Simulation summary

Compound	Symmetry	System	lab value	Theory	Remark	Formation enthalpy [eV/atom]
orthorhombic Ti₆V₆MnCu₂	Fmmm	-	-	r²SCAN	-	-0.03
tetragonal WNi₈	I4/mmm	-	-	r²SCAN	-	-0.01
IrSn4	P4/nbm	-	-	r²SCAN	-	-0.13
TiNb2Mo5	I4/mmm	-	-	LDA	doubtful: it includes the strain energy of another functional's geometry	-0.11
hexagonal YAlSi	P6̄2m	-	-	GGA-PBEsol	-	-0.63
monoclinic Na₃LiPtO₄	Cm	-	-	MACE-MPA-0 (machine-learned potential)	-	-1.35
cubic YScZnIn	F4̄3m	-	-	HSE	doubtful: it includes the strain energy of another functional's geometry	-0.47
trigonal CoAuSn₂	P3̄m1	-	-	optB86b-vdW	doubtful: it includes the strain energy of another functional's geometry	-0.17
orthorhombic Ru₂Ni₃Al₅	Cmmm	-	-	PET-OMat-S (machine-learned potential)	-	-0.68
triclinic Hf₂TiTe₉	P1̄	-	-	rVV10	-	-0.51
monoclinic TiCr₂S₆	C2/m	-	-	PET-OMat-S (machine-learned potential)	doubtful: it includes the strain energy of another functional's geometry	-0.78
monoclinic Cr₃Ni₃C₂N₂	Cm	-	-	AM05	doubtful: it includes the strain energy of another functional's geometry	-0.02
tetragonal Sc₄BiSe₃	I4/mmm	-	-	SCAN	doubtful: it includes the strain energy of another functional's geometry	-1.49
cubic Nb₃Al₂C	P4₁32	-	-	r2SCAN+rVV10	-	-0.57
hexagonal MgAu₂Ga	P6₃/mmc	-	-	PET-OMat-S (machine-learned potential)	-	-0.43
orthorhombic PbSn₂Te₃	Immm	-	-	SCAN	doubtful: it includes the strain energy of another functional's geometry	-0.28
monoclinic ordered LuAl₀.₂₅Ga₀.₇₅C	Cm	-	-	r²SCAN	-	-0.55
orthorhombic CuAgIn₂Sn₂Se₈	Imm2	-	-	PET-OMAD-S (machine-learned potential)	-	-0.35
monoclinic HfPtS₃Se	Pm	-	-	LDA	-	-1.03
rhombohedral KInCl₃	R3̄	-	-	MACE-MPA-0 (machine-learned potential)	-	-1.54
rhombohedral Mg₃CdPdPtCu₆	R3m	-	-	r²SCAN	-	-0.28
tetragonal lithium cyanamide	I4/mmm	-	-	PET-OMAD-S (machine-learned potential)	-	-0.73
trigonal Mo₂Zn	P3̄m1	-	-	r²SCAN	-	0.06
monoclinic NiAu₂Sn₄	C2/m	-	-	PET-OMat-S (machine-learned potential)	-	-0.19
hexagonal RuAl₆Si₂	P6̄2m	-	-	PET-OMAD-S (machine-learned potential)	-	-0.20
orthorhombic TiTaNi₂Al₂Si₂	Pmm2	-	-	HSE	-	-0.34
monoclinic HfCrS₂Te₂	P2/m	two-dimensional structure, thickness 1 layer	-	r2SCAN+rVV10	doubtful: it includes the strain energy of another functional's geometry	-0.86
trigonal CsLiTeCl₆	P312	-	-	HSE	-	-1.25
tetragonal ordered Hf₀.₅Zr₀.₅O₂	I4₁md	-	-	HSE	-	-3.58
scheelite-type barium molybdate	I4₁/a	-	formation enthalpy -2.67 eV/atom (298 K)	r²SCAN	-	-2.80
half-Heusler TaCoSn	F4̄3m	-	-	GGA-PBEsol	-	-0.34
hexagonal YNiIn	P6̄2m	-	-	r²SCAN	-	-0.56